{"compound": "formation of [Co(C₂H₄N₄)(H₂O)₅]²⁺ from [Co(H₂O)₆]²⁺ and C₂H₄N₄ in aqueous solution with release of H₂O", "system": "ligand, in any protonation state: 3-amino-1,2,4-triazole", "method": "r2SCAN-D4/SMD//B3LYP-D4 with no outer waters", "remark": "the same calculation in ωB97M-V/SMD missed its lab check; the method's mean absolute error on like measurements is 8.8 log units", "log10 of the stability constant at 25 °C": 3.0}
{"compound": "CH₃N(CH₃)NH* on Hf/N-terminated HfN(100)", "method": "optB88-vdW//rev-vdW-DF2", "remark": "the same calculation in rev-vdW-DF2 missed its lab check; the program warned about an electronic state", "formation energy taking CH₄(g), NH₃(g) and H₂(g) as reference states [eV]": 1.27}
{"compound": "the gas-phase reaction SiH3N(C(CH3)(NCH(CH3)2))(CH(CH3)2) → SiHN(C(CH3)(NCH(CH3)2))(CH(CH3)2) + H2", "method": "PBE0-D3(BJ)", "remark": "not checked against measurements", "heat of reaction, ΔH, at 298 K [kJ mol⁻¹]": 106.1, "ΔrS at 298 K, 1 bar [J/(mol K)]": 117}
{"compound": "amorphous HfO2 with 6.7 OH per nm²", "system": "reaction O-H* + HfCp2Cl2 → O-Hf(C5H5)2Cl* + HCl (HfCp2Cl2 = dichlorobis(cyclopentadienyl)hafnium) at a full inhibitor layer of bis(dimethylamino)dimethylsilane (bound by SiMe2(NMe2)2 + H* → SiC4H12N* + C2H7N; 1.7 per nm²), less one molecule per cell,, 1.19 nm² cell, gas at 10 Pa", "method": "transition-state theory on ωB97M-V//r2SCAN+rVV10", "remark": "not checked against measurements; from a constrained structure, not a true saddle; one patch of a glass that a learned potential made; with estimated vibrations", "log10 of the net turnover frequency in s⁻¹ at 150 °C, neglecting competing reactions": -4.5, "log10 of the net turnover frequency in s⁻¹ at 250 °C, neglecting competing reactions": -1.8, "log10 of the net turnover frequency in s⁻¹ at 350 °C, neglecting competing reactions": -1.4}
{"compound": "gaseous TaCl2Br", "system": "name: bromodichlorotantalum", "method": "binary-encounter-Bethe (BEB) theory on Hartree-Fock orbitals with an ωB97M-V threshold", "remark": "not checked against measurements; Hartree-Fock's electronic state may differ from DFT's; a ground state's spin is unsure", "maximum total electron-impact ionization cross section [Å²]": 14.2, "position of the maximum in the electron ionisation cross-section [eV]": 68}
{"compound": "a free-standing (100) film of 8 cation layers cut from tetragonal (P42/nmc) ZrO2", "system": "indexed on a 3.6 × 3.6 × 5.2 Å cell, with 1 H2O taken up on each face per 37 Å² cell", "method": "LDA on r2SCAN+rVV10 geometries", "remark": "not checked against measurements", "energy of the parent bulk crystal relative to the bulk monoclinic (P21/c) phase [meV per cation]": 54.7}
{"compound": "[Au(SO₃)(H₂O)]⁻ anion in water", "system": "linear, singlet, ligand bound by 1 S; ligand, in any protonation state: sulfite", "method": "B3LYP-D4/C-PCM with no outer waters", "O–H bond length of the H with the most positive partial charge [Å]": 0.974, "ZPE [kJ mol⁻¹]": 97.3, "coordination number of Au": 2}
{"compound": "MoCl₄(ads) on Mo(321)", "method": "optB88-vdW//rev-vdW-DF2", "remark": "the same calculation in rev-vdW-DF2 missed its lab check on binding energies; some starts fell apart, so it may be short-lived", "free energy of adsorption with harmonic vibrational contributions at 200 °C and 10 Pa [eV]": -4.49, "free energy of adsorption with harmonic vibrational contributions at 300 °C and 10 Pa [eV]": -4.21, "free energy of adsorption with harmonic vibrational contributions at 400 °C and 10 Pa [eV]": -3.93}
{"compound": "zincblende boron phosphide", "space_group": "F4̄3m", "system": "carbon interstitial defect (Cᵢ), defect charge +1, spin moment 1 μB, phonon-electron scattering not included", "method": "HSE06 (partly with r2SCAN force constants) + T-matrix and Boltzmann transport", "remark": "the same calculation in r2SCAN missed its lab check on dopants that give free carriers; leaves out scattering by the defect's spin or reorientation; from a small supercell, whose images affect the defect strongly", "lattice thermal conductivity at 300 K for a defect concentration of 1 × 10¹⁷ cm⁻³ [W/mK]": 533, "κph (T = 300 K, n_def = 1 × 10¹⁸ cm⁻³) [W/mK]": 513, "lattice thermal conductivity (LTC) with 1 × 10^19 defects/cm^3 at T = 300 K [W/mK]": 401, "κph (T = 300 K, N_def = 1 × 10²⁰ cm⁻³) [W/mK]": 202, "κL at 300 K with 1 × 10²¹ defects/cm³ [W/mK]": 75.6}
{"compound": "amorphous InGaZnO4 (cooled at 270 K/ps)", "system": "Ga atom (bonded to 4 O; 2.26 Å from the defect) at interstitial H (charge -1; as a hydroxyl; nearest metals Ga at 2.3 Å, Ga at 2.3 Å, Zn at 2.4 Å, Zn at 2.5 Å and In at 3.2 Å)", "method": "r2SCAN", "remark": "not checked against measurements; a learned potential made the glass; metals trap two of the electrons, and in HSE06 such forms are almost never as stable as charge +1; includes a lasting rearrangement of the glass; without the cell's charged background, about 0.2 eV higher per unit of positive charge; with the core hole its sign may differ", "initial-state gallium 1s core-electron binding energy minus its mean value in the film without defects [eV]": -0.26, "initial-state contribution to the Ga 1s binding energy shift, referenced to the same atom with no defect present [eV]": 0.17}
{"compound": "gas-phase bond fission of BH₃(PH₃) yielding BH₂(PH₃) + H", "method": "PBE0-D3(BJ)//ωB97X-D3(BJ)", "remark": "not checked against measurements", "bond dissociation energy D_0 [eV]": 3.75}
{"compound": "NH₂/NH-terminated amorphous Si₃N₄ (4.3 NH₂/nm², 4.3 NH/nm²)", "system": "reaction [C8H17O3P]H* + RuO4 → [C8H17O3P]ORuO2(OH)* at a full inhibitor layer of octylphosphonic acid (bound by OctPO3H2 + NH2* → PC8H18O3* + NH3; 4.3 per nm²), less one molecule per cell,, simulation cell cross-section 1.16 nm²", "method": "optB88-vdW//r2SCAN+rVV10", "remark": "not checked against measurements; an unconfirmed saddle; its edge-sharing tetrahedra may be unusually reactive; one patch of a glass that a learned potential made; the reference layer relaxed to a lower form; the slab has a lower form", "apparent activation energy relative to the separated reactants [eV]": 0.59, "activation barrier from the adsorbed state [eV]": 1.05}
{"compound": "reactant complex of the gas-phase ligand exchange Ir(C2H4)2Cp + AlH3 → IrH(C2H4)2 + AlH2Cp", "system": "singlet state", "method": "PBE0-D3(BJ)//ωB97X-D3(BJ)", "remark": "not checked against measurements", "ΔH(298 K) relative to separated reactants [kJ mol⁻¹]": -82.4}
{"compound": "interstitial hydrogen in amorphous gallium zinc oxide (Ga:Zn = 1:2)", "system": "site mean", "method": "HSE06 (relaxed in HSE06) + transition-state theory with r2SCAN prefactors", "remark": "a learned potential made the glass; not checked against measurements; in r2SCAN it would probably ionise first at some sites", "log10 of the jump rate in Hz at 100 °C, lowest-barrier H hop between metal neighbours, charge state -1": 2.2, "log10 of the jump rate in Hz at 250 °C, lowest-barrier H hop between metal neighbours, charge state -1": 5.3, "log10 of the jump rate in Hz at 400 °C, lowest-barrier H hop between metal neighbours, charge state -1": 7.1}
{"compound": "the reaction SiHOC(CH3)(CHC(CH3)(O))* → acac* + SiH* on Ir(111)", "system": "acac: acetylacetonate", "method": "rev-vdW-DF2", "remark": "not checked against measurements", "ΔE_rxn (species adsorbed separately) [eV]": 0.27}
{"compound": "a-TiO₂ (4.1 OH/nm²)", "system": "reaction O-[C6H11]* + MoO2Cl2 → O-MoOCl2(O[C6H11])* at a full inhibitor layer of 3-hexyne (bound by hexyne + H* → C6H11*; 2.7 per nm²), simulation cell cross-section 1.46 nm²", "method": "optB88-vdW//r2SCAN+rVV10", "remark": "not checked against measurements; an unconfirmed saddle; one patch of a glass that a learned potential made", "apparent activation energy relative to the separated reactants [eV]": 0.30, "activation barrier from the adsorbed state [eV]": 0.99}
{"compound": "α-Al2O3", "space_group": "R-3c", "system": "As on Al's site, charge +1, spin 1/2, about C3 symmetry, nucleus: O with 3 Al at 1.89 to 2.02 Å and 1 As at 2.00 Å, 2.0 Å from the atom with the most spin, mean of 3 alike", "method": "r2SCAN on HSE06 geometries", "remark": "this charge is never the stable one; the sign means little, as η is near 1", "¹⁷O nuclear quadrupole coupling e²Qq/h [MHz]": 3.10}
{"compound": "H₂O₂ + Si(SiH₃)₃(OSiH₃) reaction yielding H₂O + Si(SiH₃)₂(OSiH₃)₂ in water", "system": "un-ionized molecules at 1 M in pure water, without explicit solvation", "method": "LC-ωPBE-D3(BJ)/SMD//B3LYP-D4", "remark": "checked against only a few measurements", "free energy of reaction ΔGr (T = 25 °C) [kJ mol⁻¹]": -505.7}
{"compound": "second transition state in the aqueous cleavage of the Si-N bond of Si(NH2)2(OH)-NHSiH3 (a cluster model of silicon nitride) by water (helped by H2PO4⁻)", "system": "3 further explicit waters, etchant at 1 mol/L, associative path; at this point: 2 H transfers", "method": "B3LYP-D4/C-PCM", "interatomic distance r(Si-N) for the bond to the departing group [Å]": 1.732, "magnitude of the imaginary vibrational frequency [cm-1]": 1002}
{"compound": "amorphous indium gallium zinc oxide with an atomic ratio of In:Ga:Zn = 2:3:1", "system": "O atom (neighbours Ga at 1.85 Å (which has 4 O), Zn at 2.05 Å (5 O), In at 2.24 Å (6 O); 3.04 Å from the defect) at an O vacancy (charge +1; the missing O was bonded to 1 In and 2 Ga; nearest metals Ga at 1.7 Å, In at 2.1 Å, Ga at 2.3 Å, Ga at 3.2 Å and Ga at 3.7 Å)", "method": "HSE06 on r2SCAN geometries", "remark": "a learned potential made the glass; this form is never the stable one in HSE06", "atomic s spin population ρs in the PAW sphere [electrons]": 0.006, "p contribution to the atom's net spin in its projector augmented-wave (PAW) sphere [electrons]": 0.041}
{"compound": "α-cristobalite SiO2(101) with 4.9 single silanols per nm²", "system": "etch step (*CH2)2(*O)SiF + H(g) → (*CH2)(*O)SiF• + *CH3 (H• breaking the Si-C back bond, from the C side; CH2 in place of two of the site's O neighbours), 1.63 nm² cell", "method": "transition-state theory on rev-vdW-DF2//r2SCAN+rVV10", "remark": "r2SCAN+rVV10 missed its lab check on barriers; semilocal DFT tends to lower or remove radicals' barriers", "lg(r/s⁻¹) per free surface site at 25 °C, starting from the gas at a pressure of 1 Torr": -12.2, "lg(r/s⁻¹) per free surface site at 250 °C, starting from the gas at a pressure of 1 Torr": -4.8, "lg(r/s⁻¹) per free surface site at 600 °C, starting from the gas at a pressure of 1 Torr": -0.8}
{"compound": "H₂O₂ + Hf(OH)₃(NHHf(OH)₃) → Hf(OH)₃(OOH) + Hf(OH)₃(NH₂) (in water)", "system": "un-ionized molecules at 1 M in pure water, without explicit solvation", "method": "ωB97M-V/C-PCM//B3LYP-D4", "remark": "checked against only a few measurements", "free energy of reaction ΔGr (T = 25 °C) [kJ mol⁻¹]": -43.7}
{"compound": "bare Ru(0001) surface", "system": "reaction [C2H3O2]* + Ti(NMe2)4 → NMe2* + [C2H3O2]Ti(NMe2)3* (Ti(NMe2)4 = tetrakis(dimethylamido)titanium) at a full inhibitor layer of acetic acid (bound by AcOH → C2H3O2* + ½ H2; 7.6 per nm²), less one molecule per cell,, simulation cell cross-section 1.57 nm²", "method": "r2SCAN+rVV10", "interatomic distance between the reacting titanium and oxygen atoms at the transition state [Å]": 1.97, "interatomic distance between the reacting titanium and nitrogen atoms at the transition state [Å]": 2.98, "interatomic distance between the reacting nitrogen and ruthenium atoms at the transition state [Å]": 3.20}
{"compound": "AlN", "space_group": "P63mc", "system": "N vacancy at the I1 stacking fault on (0001), charge +1", "method": "PBEsol on r2SCAN geometries", "remark": "not checked against measurements", "dopant segregation energy at the site closest to the fault plane, taken from the side of the polar fault with the lower dopant energy, negative values meaning segregation is favored [eV]": 0.167, "dopant segregation energy at the most favorable site near the fault, taken from the side of the polar fault with the lower dopant energy, negative values meaning segregation is favored [eV]": 0.007}